Simulation summary

Within r2SCAN, a neutral vacancy on the Ir sublattice in IrRu₅V₂ in Amm2 (32-atom cell) is found to have an average outward displacement of the defect's nearest neighbors of -0.020 angstrom and a largest atomic shift in the host crystal of 0.128 angstrom.

Within r2SCAN, a neutral C vacancy (site 2 of 4) in Si7C4Ge3 in P1 (28-atom cell) is found to have an average outward displacement of the defect's nearest neighbors of -0.227 angstrom and a largest atomic shift in the host crystal of 1.358 angstrom.